First-principles data

Crystal; Case; Theory; Remark; A_iso(⁶⁹Ga) [MHz]; Smallest-magnitude ⁶⁹Ga A-tensor principal value [MHz]; ⁶⁹Ga HFC tensor principal value of intermediate magnitude [MHz]; Principal ⁶⁹Ga HFCC (largest in magnitude) [MHz]
amorphous phase of InGaZnO4 (3 K/ps quench); "Ga atom (neighbours O at 1.82, 1.85 and 1.94 Å; nearest metal Zn at 2.84 Å; 1.83 Å from the defect) with the most spin in its sphere at an O vacancy holding one H (charge 0; as H on metal; the missing O was bonded to 1 In, 1 Ga and 2 Zn; nearest metals Ga at 1.8 Å, Zn at 2.1 Å, In at 2.4 Å, Zn at 2.5 Å and Ga at 3.5 Å)"; HSE06 on r2SCAN geometries; "not checked against measurements; a learned potential made the glass; it may ionize in a larger cell; this method's Ga and In couplings were 30 to 70% too small in two measured radicals; the isotropic part lacks core polarization; this form is never the stable one in HSE06"; 1612; 1545; 1547; 1744